- Ru₃MgLa₂Sr₂O₁₂ (P1): r²SCAN 2p-projected electron count per O site in the occupied bands 5.0, barycentre of the filled part of the O 2p band referenced to the Fermi energy -4.26 eV
- SnCu₆Ge (Pmm2): r²SCAN reflectance dip wavelength 670 nm, dip reflectivity R_dip 49 %
- Pu₂Cl₅ (C2/c): r2SCAN+rVV10 shifted to the HSE06 gap static index of refraction (electronic only) 3.34, ε_inf 11.2, refractive index n (λ = 589 nm) 2.04, Δn (long-wavelength limit) 2.536, birefringence value (Δn) at λ = 589 nm 0.290, direct absorption onset at α = 1 μm⁻¹ 0.45 eV
- SnCs₂S₁₄ (P2₁/c): r2SCAN+rVV10 shifted to the HSE06 gap static index of refraction (electronic only) 2.26, ε_inf 5.10, refractive index n (λ = 589 nm) 2.43, Δn (long-wavelength limit) 0.049, birefringence value (Δn) at λ = 589 nm 0.075, direct absorption onset at α = 1 μm⁻¹ 2.50 eV
- In₆PdRhBa₂ (Immm): r²SCAN imaginary part of the interband dielectric function at 0.5 eV 28, imaginary part of the interband dielectric function at 0.75 eV 32, imaginary part of the interband dielectric function at 1 eV 35, imaginary part of the interband dielectric function at 1.25 eV 38, imaginary part of the interband dielectric function at 1.5 eV 34, imaginary part of the interband dielectric function at 2 eV 25
- HgGeS (Pmmn): r2SCAN+rVV10 R(450 nm) 56 %, R(550 nm) 53 %, R(633 nm) 51 %, R(650 nm) 50 %
- Sc6Rh5Zn (Immm): r²SCAN bulk elastic modulus 135 GPa
- Pt₂ZrSc (Amm2): r²SCAN bare plasma frequency ωpl 4.09 eV, root-mean-square Fermi velocity 4.57 ×10⁵ m/s, interconnect figure of merit ρλ 14.3 ×10⁻¹⁶ Ω m², minimum unscreened plasma frequency 3.59 eV, highest plasma frequency ωp in any direction 4.46 eV, ρ × λ (best axis) 12.8 ×10⁻¹⁶ Ω m²